{"compound": "tetragonal Fe₂MoV₅", "space_group": "I4/mmm, #139", "method": "r2SCAN meta-GGA", "electronic density of states near the Fermi level (within about 0.4 eV) [states/eV per atom]": 0.657}